We ran r2SCAN+rVV10 on Ba3Ge2Si2Te in I-42m and found that its rigidity modulus is 17 GPa and its Young's modulus E is 45 GPa.
When Nd6Mg3GeSe14 in P3 is calculated with r2SCAN, the D_calc is 5.71 g/cc and the energy relative to competing phases is 20 meV atom⁻¹.
We ran HSE06 on RbHfAsS in P2_1/c and found that its theoretical min. direct gap is 0.86 eV and its theoretical E_gap with SO coupling is 0.80 eV.
When Cu5GaSi2Se8 in P1 is calculated with r2SCANh, the formation energy from the elements is -0.43 eV atom⁻¹.
We ran HSE06 on BaMgO2 in Cmcm and found that its theoretical bandgap is 4.68 eV.
We ran r2SCAN+rVV10 on Ca3MgSb2N6 in C2/m and found that its rigidity modulus is 110 GPa and its Young's modulus E is 266 GPa.
We ran r2SCAN on Pt2InSe3 in P-3m1 and found that its atomic volume is 21.7 Å3/atom.
We ran r2SCAN on CsTlBr4 in P2_1/c and found that its r2SCAN electronic dielectric constant is 3.62.
We ran r2SCAN on Li6Rh4Pt8Ge3Si3 in C2/m and found that its formation energy from the elements is -0.72 eV atom⁻¹.
When Ni5O8 in P4332 is calculated with r2SCAN+U, the D_calc is 5.54 g/cc.
We ran r2SCAN+rVV10 on (AsH3)(H2S)7(As4S4)4 in P1 and found that its bulk modulus B_0 is 10 GPa.
We ran r2SCAN on LaRh6GeAs3 in P-6m2 and found that its net spin moment is 0.00 μB per atom.
We ran r2SCAN+rVV10 on AgS in Pnnm and found that its net spin moment is 0.00 μB per atom.
When Hf12O23 in Cm is calculated with DD-r2SCANH with spin-orbit coupling, the theoretical bandgap is 3.43 eV.
When the (10-11) face of LiFeO2 in P6_3mc is calculated with r2SCAN (remark: may be polar), the specific surface energy is 1.12 J m⁻².
When the (1 0 2) face of D0a Cu3Al is calculated with r2SCAN+rVV10, the vacuum work function is 4.84 eV.